cubic LaAs (lanthanum arsenide) [F-43m, No. 216] was studied in PBEsol+SOC, where its calculated minimum vertical band gap equals 1.253 eV.

TlGeI3 [R3m] was studied in HSE06@PBE, where its calculated minimum vertical band gap equals 1.289 eV.

Within revPBE, wurtzite MgTe [P63mc] is found to have a calculated minimum vertical band gap of 2.422 eV. Measurements on MgTe (P63mc) find a band gap of 3.49 eV (β, wurtzite, direct).

orthorhombic K2AgVSe4 [Fddd, No. 70] (biaxially strained by -3% in the (001) plane, cell otherwise fixed) was studied in DFT (PBEsol), where its calculated minimum vertical band gap equals 0.997 eV.

Within WC, cubic CsPbF3 [Pm-3m] (-2% biaxial strain in the (001) plane) is found to have a calculated minimum vertical band gap of 2.505 eV.

monoclinic Al8Te3Se3S2 [Pm, No. 6] was studied in HSE06@PBE, where its calculated minimum vertical band gap equals 1.570 eV.

trigonal Sc2GaN3 [P-3m1, No. 164] (in the Sc2AlN3 lattice) was studied in DFT (PBEsol), where its calculated minimum vertical band gap equals 1.868 eV.

monoclinic SnSi6Ge7 [C2, No. 5] ((100) in-plane biaxial strain of +1%) was studied in DFT (PBE), where its calculated minimum vertical band gap equals 0.767 eV.

orthorhombic SnSiO4 [Cmmm, No. 65] was studied in DFT (PBE), where its calculated minimum vertical band gap equals 2.147 eV.

Within HSE06@PBE, trigonal MgCdZnTe3 [P3m1, No. 156] ((0001) in-plane biaxial strain of -0.5%) is found to have a calculated minimum vertical band gap of 1.695 eV.

Within DFT (PBEsol), orthorhombic AuScSn2O6 [Pmm2, No. 25] (at p = 5 GPa) is found to have a calculated minimum vertical band gap of 0.919 eV.

Within DFT (PBE), a two-dimensional structure of WCrO6 is found to have a calculated minimum vertical band gap of 1.181 eV.